DFT results

crystal, symmetry, functional, E_form [eV atom⁻¹]
bismuth palladium oxide (Bi2PdO4), No. 108, r2SCAN, -1.0